DFT results

Compound & Case & Method & Remark & Result \\
\hline
Pca2₁ Hf$_{0.5}$Zr$_{0.5}$O$_{2}$ with 6.25% Er on cation sites, compensated by vacancies on 1.56% of O sites & (111) film at -2% biaxial strain, one quasi-random Hf15Zr15Er2O63 cell, single domain, axis 1 the long one and 3 along the polarization as counted from fluorite & LDA & not checked against measurements & effective piezoelectric coefficient d$_{33}$,f of a clamped film along the film normal -2.93 pm/V \\
N at the Σ3 (112)[1$\bar{1}$0] symmetric tilt grain boundary (coherent twin) in bcc Mo & interstitial, 2.74 solute atoms per nm² & r²SCAN & - & minimum N-Mo distance 2.03 angstrom; Q$_{Bader}$ of solute N -1.55 e; extra boundary-normal displacement of the grains compared with the clean boundary (positive = expansion) 0.13 angstrom \\
bare non-crystalline InGaZnO$_{4}$ & N atom (bonded to 2 C and Si, and to Ga of the surface; one of 2 alike) of intact adsorbed SiH(NMe2)3, coverage 0.86 per nm² & PBEsol ΔSCF on r2SCAN+rVV10 geometries & not checked against measurements; one small patch, and a learned potential made the glass; at best metastable, as a reacted form is lower; a bond of the surface opens & N 1s CLS (ref.: N bonded to 2 C and Si in SiH(NMe2)3 gas) 1.18 eV \\
amorphous In-Ga-O with In:Ga = 1:5 & O vacancy (charge +1; the missing O was bonded to 3 Ga; nearest metals Ga at 1.5 Å, Ga at 1.9 Å, Ga at 2.1 Å, Ga at 3.2 Å and Ga at 3.5 Å) & HSE & not checked against measurements; a learned potential made the glass & E(q) − [E(q+1) + E(q−1)]/2 (positive means charge state q is never stable) 1.47 eV \\
gas-phase reaction Mg(acnac)2 → Mg(acnac) + acnac & acnac: 4-methylamino-3-penten-2-onato & a collision-limit estimate on ωB97M(2)//PBE0-D3(BJ) & not checked against measurements & upper limit of log10 k∞ (k∞ in s⁻¹) at 200 °C -32.8; upper limit of log10 k∞ (k∞ in s⁻¹) at 300 °C -23.4; upper limit of log10 k∞ (k∞ in s⁻¹) at 400 °C -16.8 \\
silicon (Si) & pair made of sulfur at a substitutional site and the oxygen interstitial, charge +2, Cs symmetry, local vibrational mode: the 2nd highest of 2, mainly a stretch of Si-O & RPBE at r2SCAN's lattice & - & ω$_{harm}$ (64-site cell, 1 k-point) 623 1/cm \\
interstitially incorporated Ir in amorphous Ni$_{50}$Zr$_{50}$ & relaxed from the largest voids, mean over sites & r²SCAN & a learned potential made the glass & Bader charge of Ir at the saddle point of the lowest-barrier hop -1.84 e; Bader volume of Ir at the saddle point of the lowest-barrier hop 23.6 Å^3; local moment on the Ir atom at the top of the lowest migration barrier 0.0 μB; first-neighbor distance of Ir at the saddle of the hop with the lowest activation energy 2.46 angstrom \\
amorphous SiO$_{2}$ surface bearing 4.1 OH groups per nm² & bis(acetylacetonato)dicarbonylruthenium adsorbed, 1.45 nm² cell & r2SCAN+rVV10 & one patch of a glass that a learned potential made; the slab has a lower form & shift in the slab cell's dipole moment caused by adsorption (positive end towards vacuum counted as positive) 0.03 e Å; ΔZPE for adsorption 0.06 eV; entropy change upon adsorption within the harmonic approximation, T = 250 °C, p = 1 bar -242 J/(mol K) \\
amorphous In-Zn-O with In:Zn = 2:1 & In atom (neighbours O at 2.07, 2.15, 2.20, 2.20, 2.24 and 2.29 Å; nearest metal In at 3.00 Å; 3.66 Å from the defect) at an O vacancy (charge +1; the missing O was bonded to 2 In and 2 Zn; nearest metals In at 1.8 Å, Zn at 2.3 Å, Zn at 2.6 Å, In at 2.6 Å and Zn at 3.3 Å) & LAK on r2SCAN geometries & a learned potential made the glass; it may ionize in a larger cell; this form is never the stable one in HSE06 & s-channel spin population in the atom's projector augmented-wave sphere 0.003 electrons; n$_{p}$↑ − n$_{p}$↓ within the atomic PAW sphere 0.003 electrons; on-site d spin population (PAW sphere) 0.001 electrons \\
gas-phase dissociative electron attachment e⁻ + HfEt(NMe2) → Hf(NMe2) + C2H5⁻ & - & PBE0-D3(BJ)//ωB97X-D3(BJ) & not checked against measurements; the spin-orbit correction may lower a closed shell slightly too much & thermochemical threshold at 0 K 3.11 eV \\
freestanding HfO$_{2}$ membrane with (011) faces and 8 cation layers, derived from the monoclinic P21/c polymorph & at -1.5% biaxial strain, bare & r2SCAN on r2SCAN+rVV10 geometries & not checked against measurements & surface energy per unit area (mean of both faces, relative to the equally strained crystal) 1.78 J m⁻²; energy relative to the unstrained bulk monoclinic (P21/c) phase 526.9 meV per cation; parent-crystal energy at the film's strain, referenced to the bulk monoclinic P21/c phase at zero strain 24.7 meV per cation; absolute electrostatic potential energy difference between the vacuum regions on either side of the slab 0.00 eV \\
Al on Hf's site in a stack of amorphous HfO2 between TaN(001) electrodes with 4.8 more O per nm² & 2.7 Å from the electrode's outer plane at interface 1, at a site bonded to 1 N + 6 O, 8.0×10¹³ per cm² & LAK & one site in one model & electrons donated by the defect to the electrode (Bader) -0.42; Q$_{Bader}$(Al) 2.58 e \\
In-Ga-Zn oxide (amorphous, 1:3:6 metal atomic ratio) & Ga atom (bonded to 4 O; 2.64 Å from the defect) at interstitial H (charge -1; as H on metal; nearest metals Ga at 1.7 Å, Zn at 1.8 Å, Ga at 2.2 Å, Ga at 2.6 Å and In at 3.5 Å) & r²SCAN & not checked against measurements; a learned potential made the glass; usually not the lowest form at this charge; without the cell's charged background, about 0.2 eV higher per unit of positive charge; with the core hole its sign may differ & initial-state chemical shift of the Ga 1s binding energy from its mean in the defect-free film -0.38 eV; defect-induced initial-state shift in the Ga 1s binding energy of the same atom -0.29 eV \\
atomic Zn on Ru(0001) & - & detailed balance with unit sticking on optB88-vdW//rev-vdW-DF2 & the same calculation in rev-vdW-DF2 missed its lab check on binding energies & log10 of the desorption rate constant in s⁻¹ at 200 °C -2.7; log10 of the desorption rate constant in s⁻¹ at 300 °C 0.2; log10 of the desorption rate constant in s⁻¹ at 400 °C 2.2 \\
AlN(10$\bar{1}$0) surface with each top-layer Al capped by one NH$_{2}$ and each top-layer N by one H & band of the bend of NH bonded to three Al (the lower in wavenumber of 2 such; one mode per cell) at the reacting site before the step N-H* + MoO2Cl2 → N-MoO2Cl* + HCl, 0.9 nm² cell & r2SCAN+rVV10 & - & harmonic wavenumber 950 1/cm; harmonic frequency with H replaced by D 752 1/cm \\
gas-phase dissociative electron attachment e⁻ + Cu(allyl)2 → Cu(allyl)⁻ (rearranged) + allyl & - & B2GP-PLYP-D3(BJ)//ωB97X-D3(BJ) & not checked against measurements & thermochemical threshold at 0 K 0.85 eV \\
reaction TiCp2* → Ti(cyclo[CCHCHCHCH])(Cp)* + H* on Al-terminated Al3Ti(110) & - & r2SCAN+rVV10//rev-vdW-DF2 & this method puts whole depositions too far uphill; a bond is so stretched that an adsorbate may be little more than its pieces & ΔE$_{r}$ (each adsorbed species calculated separately) -0.37 eV \\
amorphous Al2O3 with 7.2 OH per nm² & reaction MoCl5 → MoCl4* + Cl* at a full inhibitor layer of phenol (bound by phenol + OH* → C6H5O* + H2O; 3.6 per nm²), less one molecule per cell,, 1.11 nm² cell & HSE06-D3(BJ)//r2SCAN+rVV10 & not checked against measurements; from a constrained structure, not a true saddle; one patch of a glass that a learned potential made; the slab has a lower form & E$_{TS}$ − E(separated reactants) -0.14 eV; activation barrier from the adsorbed state 1.36 eV; transition-state destabilization by the inhibitor (positive if raised), inhibited minus uninhibited surface at their respective best sites 1.83 eV \\
In-Ga-Zn oxide (amorphous, 5:1:6 metal atomic ratio) & Zn atom (bonded to 3 O; 3.27 Å from the defect) at an O vacancy holding one H (charge +1; as H on metal; the missing O was bonded to 1 In, 1 Ga and 1 Zn; nearest metals Ga at 1.8 Å, Zn at 2.0 Å, In at 2.5 Å, Zn at 3.3 Å and In at 3.8 Å) & HSE06 on r2SCAN geometries & such values missed their lab check; a learned potential made the glass & electric quadrupole interaction constant C_Q(⁶⁷Zn) 50.8 MHz \\
EtOH adsorbed on W(110), with half a layer of O in threefold hollows (2×1) & coverage 0.88 per nm², intact & vdW-DF2 & - & closest bonding distance of adsorbate O to surface W 2.43 angstrom \\
splitting of a free OsI₃ molecule into neutral OsI₂ and I fragments & - & B2GP-PLYP-D3(BJ)//ωB97X-D3(BJ) & not checked against measurements & bond dissociation energy at 0 K 2.35 eV \\
surface reaction Mo(NH$_{2}$)(CO)(ads) → Mo(CO)(ads) + NH$_{2}$(ads) on Mo/N-terminated β-Mo$_{2}$N(001) & - & rev-vdW-DF2 & this method puts whole depositions too far uphill & ΔE$_{r}$ (each adsorbed species calculated separately) 0.74 eV \\
gas-phase reaction Ga(NHMe)3 → Ga(NHMe)2 + NHMe & - & ωB97M(2)//PBE0-D3(BJ) & not checked against measurements & DH_298 (bond dissociation enthalpy) 345.7 kJ mol⁻¹ \\
In-Ga-Zn oxide (amorphous, 2:1:1 metal atomic ratio) & O atom (bonded to 1 In, 1 Ga and 1 Zn; 3.05 Å from the defect) at interstitial H (charge -1; as H on metal; nearest metals Zn at 1.5 Å, Ga at 2.1 Å, In at 2.6 Å, In at 3.2 Å and Ga at 3.5 Å) & LAK on r2SCAN geometries & such values missed their lab check; a learned potential made the glass; usually not the lowest form at this charge & NQCC C_Q for ¹⁷O 3.61 MHz \\
isolated neutral O–Mg diatomic system & lowest electronic state found, relative to the separate atoms & scalar-relativistic MP2 & not checked against measurements & V(r = 1.3 Å) 3.173 eV \\
reactant complex of the gas-phase oxidative addition Rh(EtCp)(CO) + NH3 → RhH(EtCp)(NH2)(CO) & singlet & PW6B95-D3(BJ)//ωB97X-D3(BJ) & not checked against measurements & ΔH_298 with respect to the isolated reactants -116.7 kJ mol⁻¹ \\
amorphous In-Ga-Zn oxide (In:Ga:Zn = 1:1:4) & O atom (bonded to 1 In, 1 Ga and 1 Zn; 1.87 Å from the defect) at an O vacancy holding two H (charge +2; as one H on metal and a hydroxyl; the missing O was bonded to 2 Ga and 1 Zn; nearest metals Ga at 1.8 Å, Zn at 1.9 Å, Ga at 2.0 Å, Ga at 3.2 Å and Ga at 3.4 Å) & r²SCAN & such values missed their lab check; a learned potential made the glass & NQCC C_Q for ¹⁷O 5.24 MHz; EFG asymmetry parameter η 0.08 \\
isolated neutral Ni–Kr diatomic system & lowest electronic state found, head-on collision, by centre-of-mass energy & scalar-relativistic LDA & not checked against measurements & r$_{min}$(E = 1000 eV) 0.581 angstrom; r$_{min}$(E = 3000 eV) 0.4036 angstrom \\
amorphous In-Ga-O with In:Ga = 1:1 & O atom (neighbours Ga at 1.94 Å (which has 3 O), Ga at 2.08 Å (5 O), In at 2.24 Å (6 O), In at 2.26 Å (6 O); 2.79 Å from the defect) at an O vacancy holding two H (charge +1; as H2; the missing O was bonded to 1 In and 2 Ga; nearest metals Ga at 1.8 Å, In at 2.1 Å, Ga at 3.0 Å, Ga at 3.0 Å and Ga at 3.2 Å) & LAK on r2SCAN geometries & not checked against measurements; a learned potential made the glass; it may ionize in a larger cell; this form is never the stable one in HSE06 & Fermi contact coupling A$_{iso}$ of ¹⁷O -46.6 MHz; smallest-magnitude principal value of the ¹⁷O hyperfine tensor -39.6 MHz; principal ¹⁷O HFCC (middle in magnitude) -39.8 MHz; ¹⁷O hyperfine coupling A$_{zz}$ (largest-magnitude principal value) -60.5 MHz \\
wurtzite AlN with Mg on 16.7% of the cation sites and Zr on 16.7% of the cation sites & (0001) film at -2% biaxial strain, one quasi-random Al32Mg8Zr8N48 cell & HSE06 on r2SCAN+rVV10 geometries & this method missed its lab check & calculated band-gap energy (counting any defect levels) 3.22 eV \\
wurtzite ZnO with Na on 8.33% of the cation sites and Y on 8.33% of the cation sites & stress-free, one quasi-random Zn40Na4Y4O48 cell & HSE & not checked against measurements & piezoelectric coupling coefficient k$_{t}$^2 11.6 % \\
Ce-doped m-Hf$_{0.5}$Zr$_{0.5}$O$_{2}$ (P21/c), 6.25 cat% Ce & clamped to the polar phase's (001) plane at -2% biaxial strain, in its own lowest orientation, one quasi-random Hf15Zr15Ce2O64 cell & r²SCAN & not checked against measurements & energy relative to the polar orthorhombic Pca2_1 film -30.4 meV per formula unit \\